DFT results

crystal & symmetry & system & method & remark & result \\
\hline
β-Si₃N₄ & - & Fe interstitial defect (Feᵢ), charge -2, spin 1, about Cs symmetry, nucleus: Si with 4 N at 1.71 to 1.79 Å and 1 Fe at 2.35 Å, 2.35 Å from the atom with the most spin & r²SCAN on HSE06 geometries & - & net spin on the atom (in its Voronoi cell) -0.015 electrons \\
baddeleyite-type HfO₂ & - & W interstitial defect (Wᵢ), charge -3, spin 1/2, about C1 symmetry, nucleus: Hf with 7 O at 2.05 to 2.24 Å, 4.4 Å from the atom with the most spin & r²SCAN on HSE06 geometries & this charge is never the stable one & net spin on the atom (in its Voronoi cell) 0.009 electrons \\
zinc-blende SiGe & F4̄3m, no. 216 & germanium–silicon divacancy (Vac_{Ge}–Vac_{Si}), an ordered alloy, charge -1, spin 1/2, about C1 symmetry, nucleus: Ge with 3 Si at 2.39 to 2.41 Å, with the most spin & PBEsol on HSE06 geometries & the ground state is unsure; sensitive to the k-mesh & net spin on the atom (in its Voronoi cell) 0.101 electrons \\
diamond cubic Si & Fd3̄m, no. 227 & Sc interstitial defect (Scᵢ), charge +2, spin 1/2, about C3v symmetry, nucleus: Si with 4 Si at 2.35 to 2.36 Å, 4.55 Å from the atom with the most spin, mean of 3 alike & r²SCAN on HSE06 geometries & - & net spin on the atom (in its Voronoi cell) 0.005 electrons \\
4H-SiC & P63mc & Fe on Si's site, 4H polytype, charge +1, spin 3/2, on the hexagonal site of Si, about C3v symmetry, nucleus: Fe with 4 C at 1.94 to 1.95 Å, part of the defect and with the most spin & HSE & the ground state is unsure & net spin on the atom (in its Voronoi cell) 3.291 electrons; net s spin on the atom (in its PAW sphere) 0.024 electrons; net p spin on the atom (in its PAW sphere) 0.038 electrons; net d spin on the atom (in its PAW sphere) 3.120 electrons \\
Si₂N₂O & Cmc2₁, no. 36 & N vacancy defect (Vac_{N}), charge 0, spin 1/2, about C1 symmetry, nucleus: Si with 1 O at 1.63 Å and 2 N at 1.72 to 1.75 Å, 3.22 Å from the atom with the most spin & DD-PBE0 on HSE06 geometries & a lower, rearranged state exists; the state is in doubt & net spin on the atom (in its Voronoi cell) 0.173 electrons \\
α-quartz SiO₂ & - & O-O pair (Oᵢ–Oᵢ), charge -1, spin 1/2, about C1 symmetry, nucleus: Si with 4 O at 1.61 to 1.62 Å, 2.92 Å from the atom with the most spin & HSE & - & net spin on the atom (in its Voronoi cell) 0.000 electrons \\
wurtzite AlN & P6₃mc, no. 186 & B dopant on an Al site (B_{Al}), charge +1, spin 1/2, about Cs symmetry, nucleus: Al with 4 N at 1.86 to 1.88 Å, 1.88 Å from the atom with the most spin, mean of 2 alike & DD-PBE0 on HSE06 geometries & - & net spin on the atom (in its Voronoi cell) 0.000 electrons \\
cubic InP & F4̄3m, no. 216 & In self-interstitial (Inᵢ), charge +2, spin 1/2, about Td symmetry, nucleus: P with 5 In at 2.62 to 2.69 Å, 2.62 Å from the atom with the most spin, mean of 4 alike & HSE & - & net spin on the atom (in its Voronoi cell) 0.053 electrons; net s spin on the atom (in its PAW sphere) 0.008 electrons; net p spin on the atom (in its PAW sphere) 0.013 electrons; net d spin on the atom (in its PAW sphere) 0.007 electrons \\
zinc-blende GaAs & F4̄3m, no. 216 & arsenic–gallium divacancy (Vac_{As}–Vac_{Ga}), charge -1, spin 1/2, about Cs symmetry, nucleus: Ga with 4 As at 2.46 Å, 4.03 Å from the atom with the most spin, mean of 2 alike & HSE & this charge is never the stable one & net spin on the atom (in its Voronoi cell) 0.019 electrons; net s spin on the atom (in its PAW sphere) 0.005 electrons; net p spin on the atom (in its PAW sphere) 0.009 electrons; net d spin on the atom (in its PAW sphere) 0.003 electrons \\
ZrHfO₄ & Pc, no. 7 & O vacancy defect (Vac_{O}), polar orthorhombic phase, Hf and Zr in alternate (001) planes, charge -1, spin 1/2, on the O site with 2 Hf and 2 Zr at a mean 2.19 Å, about C1 symmetry, nucleus: Hf with 6 O at 2.05 to 2.21 Å, 3.26 Å from the atom with the most spin & r²SCAN on HSE06 geometries & - & net spin on the atom (in its Voronoi cell) 0.063 electrons \\
wurtzite GaN & P63mc & F on N's site next to a vacancy of Ga, charge +2, spin 3/2, about Cs symmetry, nucleus: F with 3 Ga at 2.09 to 2.14 Å, part of the defect, 3.56 Å from the atom with the most spin & r²SCAN on HSE06 geometries & a state with opposed spins is lower; the ground state is unsure & net spin on the atom (in its Voronoi cell) 0.007 electrons \\
corundum (Al₂O₃) & - & P dopant on an Al site (P_{Al}), charge -3, spin 1/2, about C1 symmetry, nucleus: P with 2 O at 1.87 to 1.94 Å, part of the defect and with the most spin & DD-PBE0 on HSE06 geometries & this charge is never the stable one & net spin on the atom (in its Voronoi cell) 0.584 electrons \\
monoclinic ZrO2 & P21/c & N on O's site next to interstitial H, charge -1, spin 1/2, on the O site with 3 Zr at a mean 2.09 Å, about C1 symmetry, nucleus: Zr with 7 O at 2.09 to 2.27 Å, 3.3 Å from the atom with the most spin & PBEsol on HSE06 geometries & this charge is never the stable one & net spin on the atom (in its Voronoi cell) 0.137 electrons \\
hafnon (HfSiO₄) & - & Hf vacancy defect (Vac_{Hf}), charge -1, spin 1/2, about C1 symmetry, nucleus: Si with 4 O at 1.63 Å, 3.45 Å from the atom with the most spin & DD-PBE0 on HSE06 geometries & this charge is never the stable one & net spin on the atom (in its Voronoi cell) 0.000 electrons \\